When the O-site N dopant in low-density a-InGaZnO4 (5.24 g/cc) (O site originally coordinated by Ga (1.82 Å), Zn (1.90 Å) and In (2.11 Å)) is calculated with HISS (remark: a learned potential made the glass; not checked against measurements, and a related check on crystals missed; a single hole may be bound too weakly; one site in one model; includes a lasting rearrangement of the glass), the (0/-) defect level below the bottom of the conduction band is 1.13 eV and the (0/-) defect level above the top of the valence band is 2.42 eV.
When the reaction Ru(C2H5)(Cp)* → Ru(C2H5)* + (Cp)* on Ru(10-11) is calculated with harmonic transition-state theory on RPBE//rev-vdW-DF2 (remark: the barrier may be far too high, as the path may not begin at the reactant's lowest pose), the log10(k_1/s⁻¹), forward step, T = 200 °C is 6.6, the log10(k_1/s⁻¹), forward step, T = 300 °C is 7.6, the log10(k_1/s⁻¹), forward step, T = 400 °C is 8.3 and the log10 of the reverse rate constant in s⁻¹ at 300 °C, per site at unit coverages is -0.7.